Calculated properties

When Sr on the Si site in β-CSi (charge +2, 2 unpaired electrons, no free-carrier scattering, 1e20 defects/cm³) is calculated with r2SCAN + T-matrix and Boltzmann transport (remark: this method missed its lab check on dopants that give free carriers; the defect's scattering is probably a little low; leaves out scattering by the defect's spin or reorientation; may not be converged in the phonon mesh), the lattice thermal conductivity (LTC) at T = 200 K is 222 W/(m K), the lattice thermal conductivity (LTC) at T = 400 K is 150 W/(m K) and the lattice thermal conductivity (LTC) at T = 600 K is 113 W/(m K).